Computed values

When LiMnTiI6 [R3] is calculated with r²SCAN+U+rVV10, the ρ is 4.81 g cm⁻³ and the energy relative to competing phases is -5 meV atom⁻¹.
We ran HSE06 on K₂MgCl₄ [I4/mmm] and found that its calculated E_g^dir is 6.52 eV.
When Sc₄Ni₂InSi₄ [C2/m] is calculated with r2SCAN, the heat of formation is -0.83 eV/atom.
We ran r2SCAN on VPdAs [P4/nmm] and found that its V/N is 15.6 Å^3/atom.